First-principles data

r²SCAN+rVV10 with HSE06 band edges gives a film of cubic Si(110) on orthorhombic Ca2SnO4(101), coincidence cell 2 a hole barrier from the film into the substrate of 2.62 eV and an electron barrier from the substrate into the film of -0.735 eV.
r²SCAN+rVV10 predicts that a film of fcc Pt(111) on 4H SiC(11-20) has a shortest distance across the interface of 2.11 angstrom and a dipole potential step across the interface of 0.338 eV.
r²SCAN+rVV10 predicts that Ta(110) on Sc2O3(110) (bixbyite type) (remark: this method failed a lab check: a work of adhesion's change between two substrates) has a work of interfacial separation per unit area of 1.83 J/m^2, a metal–substrate work of adhesion Wa (not exceeding 2σ_metal) of 1.83 J/m^2 and a contact angle of 111 degrees.
r²SCAN+rVV10 predicts that a film of rhombohedral LaCuO2(01-12) on tetragonal BaSrTi2O6(110) [perovskite (100)] has an interface separation energy of 1.76 J/m^2, a shortest distance across the interface of 1.87 angstrom and a dipole potential step across the interface of -1.19 eV.
r²SCAN+rVV10 with HSE06 band edges predicts that a film of hexagonal GaN(11-20) on orthorhombic AlGaN2(100) [wurtzite (11-20)], coincidence cell 3 has a hole barrier from the film into the substrate of 0.445 eV and an electron barrier from the substrate into the film of -0.744 eV.
r²SCAN+rVV10 gives a film of hexagonal TaS2(0001) on hexagonal Ru(10-10), coincidence cell 2 an interface separation energy of 2.33 J/m^2, a shortest distance across the interface of 2.24 angstrom and a CPD of 1.30 eV.
r²SCAN predicts that Os3Hf on amorphous ZrO2 (remark: a learned potential made the glass) has a Φm of the separated electrode of 3.81 eV and an unrelaxed work of separation of 3.52 J/m^2.
r²SCAN+rVV10 predicts that a film of rhombohedral Ni3C(01-12) on TiO2(100) (P42/mnm) has a shortest distance across the interface of 1.84 angstrom and a dipole potential step across the interface of -0.859 eV.
HSE06 + SOC predicts that GaAs0.25Sb0.75/In0.3125Al0.6875P on In0.3125Ga0.6875As(001) has an electron barrier from the first layer into the second layer of -0.237 eV, a hole barrier from the first layer into the second layer of 1.37 eV, a calculated bandgap of the first layer of 0.692 eV and a calculated bandgap of the second layer of 1.83 eV.
r²SCAN+rVV10 gives a film of hexagonal MgB2(10-10) on orthorhombic SrZrO3(001) (remark: this method failed a lab check: work of separation) an interface separation energy of 2.50 J/m^2.
r²SCAN+rVV10 predicts that a film of rhombohedral Bi(01-12) on rock-salt NaI(110) (remark: this method failed a lab check: work of separation) has an interface separation energy of 0.277 J/m^2.
r²SCAN+rVV10 with HSE06 band edges predicts that a film of cubic CaO(100) on rhombohedral BaSiF6(11-20) has a hole barrier from the film into the substrate of 4.47 eV and an electron barrier from the substrate into the film of -0.530 eV.
r²SCAN+rVV10 with HSE06 band edges predicts that a film of cubic NaF(100) on hexagonal GaN(10-10) has a hole barrier from the film into the substrate of -4.45 eV and an electron barrier from the substrate into the film of 1.18 eV.
r²SCAN+rVV10 gives a film of orthorhombic YGe3(010) on zinc-blende AlSb(100) a shortest distance across the interface of 2.62 angstrom and a dipole potential step across the interface of -1.74 eV.
r²SCAN+rVV10 predicts that La(001) on YF3(010) (β-YF3 type) has an interface distance d_int of 1.95 angstrom.
r²SCAN+rVV10 with HSE06 band edges predicts that a film of rock-salt MgO(100) on tetragonal BaZrN2(001) has a hole barrier from the film into the substrate of -1.77 eV and an electron barrier from the substrate into the film of 2.94 eV.
r²SCAN+rVV10 gives a film of cubic CoAl(100) on cubic ScF3(100), coincidence cell 3 a shortest distance across the interface of 1.97 angstrom and a dipole potential step across the interface of -1.78 eV.
r²SCAN+rVV10 gives Re(0001) on CaSnO3(001) (orthorhombic perovskite structure) an interface distance d_int of 1.18 angstrom.
r²SCAN+rVV10 gives a film of tetragonal Nb4O5(100) on cubic ZnS(110) (remark: this method failed a lab check: work of separation) an interface separation energy of 1.62 J/m^2.
r²SCAN+rVV10 gives a film of hexagonal BN(0001) on cubic BP(110), coincidence cell 3 an interface separation energy of 0.311 J/m^2, a shortest distance across the interface of 3.32 angstrom and a dipole potential step across the interface of -0.338 eV.
r²SCAN+rVV10 with HSE06 band edges gives P63/mmc Ti3Al(0001) on Fm-3m K2Te(111) (remark: this method failed a lab check: a barrier's change between two metals on one substrate) an n-type Schottky barrier of -0.224 eV and a p-type Schottky barrier of 3.01 eV.
r²SCAN+rVV10 predicts that a film of orthorhombic CoB(110) on orthorhombic NiSi(111) has a shortest distance across the interface of 2.00 angstrom.
r²SCAN+rVV10 with HSE06 band edges gives a film of cubic KMgF3(100) on rhombohedral Ba2NF(10-14) a hole barrier from the film into the substrate of -5.76 eV and an electron barrier from the substrate into the film of 2.20 eV.
r²SCAN+rVV10 gives F-43m GaP(100) on P42/nmc HfO2(001) an interface separation energy of 0.545 J/m^2, a shortest distance across the interface of 1.95 angstrom and a dipole potential step across the interface of 0.483 eV.
r²SCAN+rVV10 with HSE06 band edges predicts that a film of trigonal MgCl2(0001) on SnSe(100) (Pnma), coincidence cell 2 has a hole barrier from the film into the substrate of -4.35 eV and an electron barrier from the substrate into the film of 1.67 eV.
r²SCAN gives Sr2BeSi2O7 (space group P42/mnm) a V/N of 12.6 Å^3/atom.
r²SCAN+rVV10 gives a film of tetragonal FePt(001) on cubic BaZrO3(100) a shortest distance across the interface of 1.95 angstrom and a dipole potential step across the interface of 1.83 eV.
HSE06 + SOC gives InAs0.875Sb0.125/AlSb on InAs0.875Sb0.125(001) an electron barrier from the first layer into the second layer of 1.42 eV, a hole barrier from the first layer into the second layer of -0.0481 eV, a calculated bandgap of the first layer of 0.130 eV and a calculated bandgap of the second layer of 1.51 eV.
r²SCAN+rVV10 with HSE06 band edges predicts that a film of tetragonal MgSiAs2(101) on zinc-blende AlSb(100) has a hole barrier from the film into the substrate of -0.615 eV and an electron barrier from the substrate into the film of -0.412 eV.
r²SCAN+rVV10 with HSE06 band edges gives ML GeSe in contact with 1T-TaS2 (remark: this method failed a lab check: a barrier's change between two contacts, against spectra) an n-type Schottky barrier of 1.74 eV and a p-type Schottky barrier of 0.127 eV.
r²SCAN+rVV10 gives R-3 NaBiO3(0001) on C2/c Nb2O5(100) an interface separation energy of 0.472 J/m^2, a shortest distance across the interface of 2.23 angstrom and a dipole potential step across the interface of -1.58 eV.
r²SCAN+rVV10 with HSE06 band edges gives a film of cubic CaO(100) on orthorhombic RuGa2(001) a hole barrier from the film into the substrate of -3.28 eV and an electron barrier from the substrate into the film of 1.44 eV.